Co2Pt, (110) film, about 7 Å thick ({100} on the underlying cubic axes) by PBEsol => work function 5.16 eV
InGa3P3Sb (Pmm2, orthorhombic), tin at the antimony position, 1 in 4 by HSE06 => calculated widest gap near the Fermi level 0.587 eV, calculated gap between filled and empty levels 0.000 eV
WSSe (Pm, monoclinic), two-dimensional crystal, 4 layers by r2SCAN+D3(BJ) (remark: doubtful) => electron affinity 4.02 eV
YCu3P2 (P-3m1, trigonal) by PET-OMat-S (machine-learned potential) => elastic constant C11 207.8 GPa, elastic constant C12 95.59 GPa, elastic constant C13 70.15 GPa, elastic constant C33 147.5 GPa, elastic constant C44 18.86 GPa